Calculated properties

[MACE-MPA-0 (machine-learned potential)] alpha-lead monoxide [P4/nmm] (remark: doubtful: it includes the strain energy of another functional's geometry): ΔE_f = -1.2 eV atom⁻¹; vs experiment: formation enthalpy = -217.3 kJ/mol (litharge, 298 K)
[HSE06@PBE] Ga2AlP3 [I-4m2], -1.5% biaxial strain in the (001) plane: theoretical smallest direct gap = 2.601 eV
[PBEsol] Ge2SiN4 [Cc], -1.5% biaxial strain in the (001) plane: V/N = 10 Å^3/atom
[LDA (VWN)] titania(B): theoretical smallest direct gap = 3.008 eV; vs experiment: TiO2 (anatase, I41/amd): smallest direct gap = 3.5 eV